Computed values

NbV2C2 [R-3m], (11-20) surface, 7.5 Å film; DFT (PBEsol); electronic density of states near the Fermi level (within about 0.2 eV) 0.603 states/eV per atom; spin polarisation near the Fermi level 2.07 %; maximum site-projected spin moment 0.382 μ_B